Ba4PdTeI2 [P2/m] by r²SCAN+rVV10 -> DOS at the Fermi level (SOC included) 0.52 per eV per atom
Sc2CI2 [P-3m1, no. 164] by r²SCAN+rVV10 -> DOS at the Fermi level (SOC included) 0.05 per eV per atom
Mg4Au3Sn [R-3m, no. 166] by DFT-r2SCAN -> DOS at the Fermi level (SOC included) 0.29 per eV per atom
Ca2Ag3Ga4Sn [P-4m2, no. 115] by DFT-r2SCAN -> DOS at the Fermi level (SOC included) 0.36 per eV per atom
Ta3Ga2N [P4132, no. 213] by DFT-r2SCAN -> DOS at the Fermi level (SOC included) 0.25 per eV per atom
Sr2AuZn4Al3 [P-4m2] by DFT-r2SCAN -> DOS at the Fermi level (SOC included) 0.50 per eV per atom
Ti3RhIr2 [P4/mmm, no. 123] by DFT-r2SCAN -> DOS at the Fermi level (SOC included) 0.89 per eV per atom, spin-orbit-corrected cohesive energy E_coh 6.22 eV atom⁻¹
NiIr2Pt [Pmm2, no. 25] by DFT-r2SCAN -> DOS at the Fermi level (SOC included) 1.12 per eV per atom, spin-orbit-corrected cohesive energy E_coh 5.62 eV atom⁻¹
Sc4AuCBi [Cmcm, no. 63] by DFT-r2SCAN -> DOS at the Fermi level (SOC included) 0.48 per eV per atom
Rb4Ce3PaS8 [R-3m, no. 166] by r²SCAN+rVV10 -> DOS at the Fermi level (SOC included) 0.56 per eV per atom
Mg4Pd5Sn [P4/mmm, no. 123] by DFT-r2SCAN -> DOS at the Fermi level (SOC included) 0.36 per eV per atom
AgAu2Zn2 [P4/mbm, no. 127] by DFT-r2SCAN -> DOS at the Fermi level (SOC included) 0.26 per eV per atom
MgAu2In [Fm-3m] by DFT-r2SCAN -> DOS at the Fermi level (SOC included) 0.26 per eV per atom
Rh2Pd5Pt5 [C2/m, no. 12] by DFT-r2SCAN -> DOS at the Fermi level (SOC included) 1.24 per eV per atom
Na3PaPu2S6 [C2/m, no. 12] by DFT-r2SCAN -> DOS at the Fermi level (SOC included) 0.60 per eV per atom
Pu2Ru2CP2 [C2/m, no. 12] by DFT-r2SCAN -> DOS at the Fermi level (SOC included) 0.69 per eV per atom
Y4InTe3 [Cmmm, no. 65] by r²SCAN+rVV10 -> DOS at the Fermi level (SOC included) 0.39 per eV per atom
Pd2Pt2Cu5 [P-1, no. 2] by DFT-r2SCAN -> DOS at the Fermi level (SOC included) 0.42 per eV per atom
Zr3NbBi [C2/m, no. 12] by DFT-r2SCAN -> DOS at the Fermi level (SOC included) 0.75 per eV per atom
Sr4Au7Sn9 [P-4m2] by DFT-r2SCAN -> DOS at the Fermi level (SOC included) 0.34 per eV per atom
Pb2FeO5 [Cmcm, no. 63] by r²SCAN+U -> DOS at the Fermi level (SOC included) 0.27 per eV per atom
Ca6Pd5Sn [Immm, no. 71] by DFT-r2SCAN -> DOS at the Fermi level (SOC included) 0.41 per eV per atom
Sc6SnAs2Se3 [C2/m, no. 12] by DFT-r2SCAN -> DOS at the Fermi level (SOC included) 0.37 per eV per atom
ScHfSb2 [R-3m] by DFT-r2SCAN -> DOS at the Fermi level (SOC included) 0.51 per eV per atom
AuInAs2 [C2/m, no. 12] by DFT-r2SCAN -> DOS at the Fermi level (SOC included) 0.22 per eV per atom
HfTi2Ni4As4 [Pm, no. 6] by DFT-r2SCAN -> DOS at the Fermi level (SOC included) 0.20 per eV per atom
Pd7AuP2 [I4/mmm, no. 139] by DFT-r2SCAN -> DOS at the Fermi level (SOC included) 0.50 per eV per atom
ordered HgTe0.5Se0.5 [R3m, no. 160] by r²SCAN+rVV10 -> DOS at the Fermi level (SOC included) 0.01 per eV per atom
CsPb2F7 [Cmmm, no. 65] by DFT-r2SCAN -> DOS at the Fermi level (SOC included) 0.24 per eV per atom
Mg4Ir2InGe [P-6m2] by DFT-r2SCAN -> DOS at the Fermi level (SOC included) 0.54 per eV per atom
Hf7B6C3 [Cmmm, no. 65] by DFT-r2SCAN -> DOS at the Fermi level (SOC included) 0.20 per eV per atom, spin-orbit-corrected cohesive energy E_coh 7.38 eV atom⁻¹
Ca5AuSn4 [P4/mmm, no. 123] by DFT-r2SCAN -> DOS at the Fermi level (SOC included) 0.36 per eV per atom